With r2SCAN, we obtain for boron-site gallium (Ga_{B}) in B1 Ni1 [C2/c, monoclinic] (1 in 16) an energy of substitution of 1.90 eV.

Calculations on germanium-site beryllium (Be_{Ge}) in Ge2 Hf3 [P4/mbm, tetragonal] (1 in 12) with PBEsol yield an energy of substitution of 1.52 eV.